wurtzite InN(11-20) surface, t_film = 8.8 Å; PBEsol; valence band maximum below the vacuum level: 5.4 eV
MgZnSe2 [P3m1], (11-20) surface, 8.2 Å film; PBEsol; average nearest-neighbor distance ⟨dNN⟩: 2.434 Å; slab thickness between the outermost nuclei: 6.694 Å; minimum distance between any two atoms: 2.366 Å
zinc-blende AlP [F-43m], (110) surface, 9.7 Å film; HSE06@PBE; valence band maximum below the vacuum level: 6.2 eV
ZrPtS2Se2 [P3m1], Br substituting for S (next to 3 Zr), 1 in 8; rev-vdW-DF2; electronic DOS in a window of about ±0.4 eV centered on the Fermi energy: 0.212 states/eV per atom
Al2 Cu1(001) surface [P2/m], t_film = 13.2 Å; LDA; electron work function: 4.3 eV
InScO3 [R3c], (11-20) surface, 10.8 Å film; r²SCAN; electron affinity (EA): 4.2 eV
Ba1 Br1 Cl1(100) surface [P4/nmm], t_film = 12.3 Å; SCAN; computed Eg (direct): 5.246 eV
hexagonal GaN, neutral gallium-on-nitrogen antisite defect (GaN), biaxially strained by +0.75% in the (0001) plane, cell of 36 atoms; PW91 (remark: doubtful: the moment doesn't fit the electron count, so bands are partly filled on this k-mesh); net spin magnetization integrated over the cell: 1.894 μ_B; maximum site-projected spin moment: 0.331 μ_B
In2 Mg3 Zn1 [P-62m]; PET-MAD-S 1.6 (machine-learned potential); Hill shear modulus: 16.49 GPa; VRH-averaged elastic modulus E: 44.46 GPa; VRH Poisson's ratio: 0.348; polycrystalline longitudinal sound velocity: 3.837 km s⁻¹; transverse acoustic velocity vT in polycrystalline form: 1.854 km s⁻¹; Debye characteristic temperature from elastic data: 224.1 K
PtCu [P-6m2], (11-20) surface, 8.2 Å film; PET-MAD-S 1.6 (machine-learned potential); surface formation energy: 2.1 J m-2
Hf1 Si8 Ti2 V1 [Cm]; PBEsol; crystal density: 5.393 g cm⁻³; average nearest-neighbor distance ⟨dNN⟩: 2.485 Å; lattice parameter a: 15.22 Å; cell length b: 3.528 Å; c-axis lattice parameter: 7.138 Å; cell angle beta (conventional cell): 118.0 degrees
Ba2 Hf1 S6 Zr1 [P2₁/c]; PBEsol; CBM effective mass: 0.27 m_0
ZrHfN2 [P4/mmm], (110) surface, 6.8 Å film; PBEsol; electron work function: 2.3 eV
Al1 As1 P1 Sc1 [Pmn2₁]; PBEsol; lattice parameter a: 4.084 Å; cell length b: 7.734 Å; c-axis lattice parameter: 5.621 Å
C1 Hf1 N2 Ti2(110) surface [I4/mmm], t_film = 4.4 Å; PBE; electronic DOS in a window of about ±0.2 eV centered on the Fermi energy: 0.459 states/eV per atom
Ir1 Pt1 Si2 [P2₁/m]; PBE; ΔEf: -0.7 eV/atom